First-principles data

## Bi4Sb4SeSTe10 (P1)
LDA results
energy of mixing from Bi2Sb2SeTe5 and Bi2Sb2STe5 in the Cm structure: -0.178 meV/atom